Calculated properties

## zinc blende SnGe
GGA-PBEsol results
near-Fermi-level density of states (DOS, window half-width ≈ 0.2 eV): 0.046 states/eV per atom
isotropic shear modulus μ (Hill approximation): 30.53 GPa
VRH-averaged elastic modulus E: 76.84 GPa
elastic tensor component C11: 82.41 GPa
elastic tensor component C12: 38.34 GPa
elastic tensor component C44: 37.98 GPa